With AM05, we obtain for Hf8AlGa3 (P422) (remark: doubtful: it includes the strain energy of another functional's geometry) an energy of mixing from Hf2Ga and Hf2Al in the I4/mcm structure of -1.517 meV/atom.